Simulation summary

hydroxylated MgO(111), with 13.1 bridging OH per nm², after adsorbing 6.6 HF per nm², reaction HF(g) → HF(surface, split or whole), 0.92 nm² cell by rev-vdW-DF2//r2SCAN+rVV10 (remark: not checked against measurements; a rebuilt layer, which a real surface needn't reach) → ΔEr averaged over coverage from 0 to this value -1.43 eV, incremental reaction energy, averaged from 4.4 per nm² up to this coverage -1.33 eV
solid Rh(C5H7O2)3, molecular solid, P21/c, 4 f.u. per primitive cell, assumed isostructural with the chromium analogue by r2SCAN+rVV10//rev-vdW-DF2 (remark: the same calculation in rev-vdW-DF2 missed its lab check on differences between like compounds; melting and decomposition are ignored) → log10 VP (Pa, 25 °C) -6.9, log10 VP (Pa, 100 °C) -1.7, log10 VP (Pa, 150 °C) 0.7, log10 VP (Pa, 200 °C) 2.6, temperature for a sublimation pressure of 1 Torr 460 K
restructured a-Si3N4 with NH2 and NH groups after adsorption of 3.4 HF molecules per nm², lateral cell area of 1.16 nm² by r2SCAN+rVV10 (remark: a rebuilt layer, which a real surface needn't reach; one patch of a glass that a learned potential made) → initial mean Bader charge of surface N later bonded to 1 added H -2.12 e, mean QTAIM (Bader) atomic charge of surface N in the modified surface, 1 added H attached -1.71 e, average backbond length to Si before the modification for surface N bound to 1 of the added H (intact backbonds only) 1.742 angstrom, mean bond distance from surface N carrying 1 added H to its back-bonded Si neighbours, intact bonds, after modification 1.731 angstrom
amorphous In-Ga-Zn-O (In:Ga:Zn = 1:3:6), O atom (neighbours Ga at 1.81 Å (which has 4 O), Ga at 1.85 Å (3 O), Zn at 2.00 Å (4 O); 2.78 Å from the defect) at an O vacancy (charge +1; the missing O was bonded to 1 In, 2 Ga and 1 Zn; nearest metals Ga at 1.7 Å, Zn at 2.2 Å, In at 2.6 Å, Ga at 2.8 Å and Ga at 3.1 Å) by LAK on r2SCAN geometries (remark: a learned potential made the glass; this form is never the stable one in HSE06) → s-orbital spin population in the atom's PAW sphere 0.004 electrons, spin-up minus spin-down p occupancy of the atom's PAW sphere 0.046 electrons
substrate-free ZrO2 film 5 cation layers thick, cut parallel to the (111) plane of the monoclinic P21/c crystal, 2 H2O(ads) per side per cell, cell area 49 Å² by PBEsol on r2SCAN+rVV10 geometries (remark: not checked against measurements; sensitive to the arrangement of H) → absolute value of the vacuum-level discontinuity across the film 0.00 eV
freestanding Hf0.5Zr0.5O2 membrane with (011) faces and 6 cation layers, derived from the polar oIII polymorph (Pca2_1), P ∥ c, alternating Hf/Zr planes, unpassivated by HSE06 on r2SCAN+rVV10 geometries (remark: not checked against measurements; includes the effect of the field from its faces' net charge; it may have no barrier to the lower form; only metastable) → slab energy in excess of the bulk crystal divided by the total area of both surfaces 1.724 J m-2, relative energy ΔE referenced to monoclinic P21/c bulk 738.7 meV per cation
surface reaction C2H6* → C2H5* + H* on the Ni-terminated δ-Ni2Si(100) surface (axes b < a < c) by r2SCAN+rVV10//rev-vdW-DF2 (remark: the same calculation in rev-vdW-DF2 missed its lab check) → barrier height from the adsorbed reactant to the transition state 0.80 eV, transition-state energy referenced to the vapor-phase reactant 0.31 eV
amorphous In-Ga-Zn-O (In:Ga:Zn = 5:1:3), Zn atom (bonded to 4 O; 3.88 Å from the defect) at an O vacancy (charge +2; the missing O was bonded to 3 In and 1 Ga; nearest metals In at 2.3 Å, In at 2.3 Å, Ga at 2.5 Å, In at 2.6 Å and In at 3.4 Å) by r²SCAN (remark: not checked against measurements; a learned potential made the glass; without the cell's charged background, about 0.2 eV higher per unit of positive charge; with the core hole its sign may differ) → initial-state Zn 1s core-level shift (CLS) from the mean Zn binding energy in the defect-free film -0.08 eV, ΔEB(Zn 1s, initial state) with respect to the same site in the defect-free cell -0.10 eV
indium–iodine neutral-atom pair in isolation, lowest-energy electronic solution found, vs. two non-interacting atoms by scalar-relativistic ωB97M-V (remark: not checked against measurements) → interaction energy at a separation of 0.35 Å 9486.8 eV, interaction energy at a separation of 0.4 Å 6626.4 eV, interaction energy at a separation of 0.45 Å 4812.2 eV, interaction energy at a separation of 0.5 Å 3570.5 eV, interaction energy at a separation of 0.6 Å 2023.6 eV, interaction energy at a separation of 0.7 Å 1186.5 eV
ClF3 adsorbed on 4H-SiC(0001), with one H on each top Si atom, coverage 1.02 per nm², intact by ωB97M-V//r2SCAN+rVV10 (remark: not checked against measurements; at best metastable, as a reacted form is lower in r2SCAN+rVV10) → ΔE_ads (negative means binding) -0.16 eV
reaction Ru(CH2CHCHCH2)(CO)3(g) + 3 CH3OH(g) → Ru(s) + CH2CHCHCH2(g) + 6 HCHO(g) by r2SCAN+rVV10//rev-vdW-DF2 (remark: this method missed its lab check, putting depositions too far uphill) → reaction energy (electronic) 5.64 eV, free energy change of the reaction at 200 °C, 1 bar of each gas 3.02 eV, free energy change of the reaction at 300 °C, 1 bar of each gas 2.58 eV, free energy change of the reaction at 400 °C, 1 bar of each gas 2.14 eV
diamond cubic silicon, point defect Ta_{Si}, charge -1, spin 1, about Td symmetry, nucleus: Ta with 4 Si at 2.49 Å, part of the defect and with the most spin by r2SCAN on HSE06 geometries → Voronoi spin population of the atom 1.125 electrons
asymmetric 46.4° grain boundary (12 -11 5)/(16 -3 -5) (Σ29) in fcc Al by r²SCAN (remark: a lower structure may exist) → circumradius of the largest empty Delaunay sphere through the nuclei 2.28 angstrom
dissociative ionization of gas-phase CH2=CF by electron impact to give H⁺ + C2HF + 2e⁻, parent molecule: 1-fluorovinyl radical by B2GP-PLYP-D3(BJ)//ωB97X-D3(BJ) (remark: not checked against measurements) → thermochemical threshold at 0 K 15.68 eV
low quartz (silica), (Al_{Si} + F_{i}) complex, charge +1, spin 1/2, about C1 symmetry, nucleus: O with 2 Si at 1.60 to 1.63 Å, 2.52 Å from the atom with the most spin by DD-PBE0 on HSE06 geometries (remark: a lower, rearranged state exists; HSE06, which gave the structure, may spread the hole too far) → ¹⁷O A_iso -15.6 MHz, ¹⁷O anisotropic hfi parameter (A∥ − a)/2 -13.3 MHz, oxygen-17 quadrupole coupling constant (QCC) -5.15 MHz, Voronoi spin population of the atom 0.070 electrons
the gas-phase dissociative ionization e⁻ + AlH(tBu) → AlH⁺ + tBu + 2 e⁻ by ωB97M-V//ωB97X-D3(BJ) (remark: not checked against measurements) → thermochemical threshold at 0 K 9.47 eV
w-Al0.67Sc0.33N(0001) capacitor (Al(111) electrodes, shorted, V = 0), 8 cation planes thick, ordered alloy with zigzag chains of the rarer cation, fcc Al strained to fit the film, abrupt single-domain model, with 1/3 H added for each outermost cation at its top interface, polarized away from the top interface by PBEsol with a finer k-mesh on r2SCAN+rVV10 geometries (remark: not checked against measurements; an electrode reconstructed; an electrode reconstructed in the reference capacitor; includes any change in the interface's reconstruction) → energy change from the stoichiometric interface (relative to H2 at 0 K, uncorrected) 0.07 eV per H added
gas-phase reaction Hf(CH3)2Cp2 + SiH3OH → Hf(OSiH3)(CH3)Cp2 + CH4, second reactant: a molecular model of a lone silanol, in its smallest model; surface modeled: silica by r2SCAN-D4//ωB97X-D3(BJ) (remark: not checked against measurements) → ΔH‡(298 K) relative to separated reactants on the singlet surface 5.3 kJ mol⁻¹
amorphous InGaZnO4 quenched at 3 K/ps, O atom (bonded to 2 In and 2 Ga; 3.16 Å from the defect) at interstitial H (charge -1; as a hydroxyl; nearest metals Ga at 2.4 Å, Ga at 2.5 Å, Zn at 2.5 Å, Ga at 2.6 Å and In at 2.7 Å) by r²SCAN (remark: not checked against measurements; a learned potential made the glass; metals trap two of the electrons, and in HSE06 such forms are almost never as stable as charge +1; includes a lasting rearrangement of the glass; without the cell's charged background, about 0.2 eV higher per unit of positive charge; with the core hole its sign may differ) → initial-state O 1s core-level shift (CLS) from the mean O binding energy in the defect-free film -0.11 eV, ΔEB(O 1s, initial state) with respect to the same site in the defect-free cell 0.15 eV
amorphous In-Ga-Zn-O (In:Ga:Zn = 10:1:1), O atom (of a hydroxyl; neighbours In at 2.20 Å (which has 5 O), In at 2.22 Å (6 O), In at 2.25 Å (5 O); H at 0.971 Å; 0.97 Å from the defect) at interstitial H (charge -1; as a hydroxyl; nearest metals In at 2.4 Å, In at 2.5 Å, In at 2.5 Å, In at 2.6 Å and In at 3.1 Å) by LAK ΔSCF on r2SCAN geometries (remark: a learned potential made the glass; it may ionize in a larger cell; metals trap two of the electrons, and in HSE06 such forms are almost never as stable as charge +1; includes a lasting rearrangement of the glass; without the cell's charged background, about 0.2 eV higher per unit of positive charge) → O 1s binding energy relative to the average for oxygen in the defect-free film 2.33 eV
gas-phase dissociation Mo(tBu)F5⁻ → MoF5 + tBu⁻ by ωB97M-V//ωB97X-D3(BJ) (remark: not checked against measurements) → energy of dissociation at 0 K 4.53 eV
t-HfO2 (101) slab in vacuum (P42/nmc, 6 cation layers), bare slab, Sm-doped in the central layers, 2 Hf replaced and 1 O removed per 45 Å² cell, indexed to a 3.6 × 3.6 × 5.2 Å cell by one-shot HSE06 on r2SCAN+rVV10 orbitals and geometries (remark: not checked against measurements; the doped film is only metastable; the k-mesh can miss a band edge; 4f levels left out) → ionization potential (IP) at the face with the higher vacuum level 7.90 eV, ionisation energy on the lower-vacuum-level side 7.45 eV, depth of the conduction band minimum below the higher of the two surface vacuum levels 2.51 eV, EA (lower-vacuum-level face) 2.06 eV, calculated VBM–CBM gap (counting any surface states) 5.39 eV
heavily doped InAs (F-43m) with 3.12% substitution of As by S ([S] = 5.6×10²⁰ cm⁻³), periodic dopant array, charge state q = 0, cell fixed to the undoped r2SCAN+rVV10 lattice, no SOC by TASK on r2SCAN geometries (remark: not checked against measurements) → height of the Fermi level above the conduction band bottom for rigid-band doping of the pure crystal to the same free-electron density 1.256 eV, N(EF) of the undoped host with rigid bands filled to the same electron concentration 3.1e+21 per eV per cm³
H-covered Si0.5Ge0.5(001)-2×1, strained to the lattice of Si (−2.0%), reaction SiH4(g) + H* → SiH3* + H2(g) (exchange with a surface group; the molecule's Si atom gives one of its own H atoms to the leaving group, and takes the surface's) at a surface Si atom, 2.36 nm² cell by transition-state theory on rev-vdW-DF2//r2SCAN+rVV10 (remark: not checked against measurements; one random arrangement of the alloy) → log10 of the reaction rate per free site in s⁻¹ from the gas at 1 Torr and 400 °C -10.2, log10 of the reaction rate per free site in s⁻¹ from the gas at 1 Torr and 600 °C -6.5, log10 of the reaction rate per free site in s⁻¹ from the gas at 1 Torr and 800 °C -4.1, log10 of the reaction rate per free site in s⁻¹ from the gas at 1 Torr and 1000 °C -2.5